formula  symmetry  functional  remark  ΔHf [eV atom⁻¹]
La3RhPt2In3  P-62m  r2SCAN  -  -1.02
CaY2Te3  P-3m1, No. 164  HSE06  doubtful: it includes the strain energy of another functional's geometry  -1.63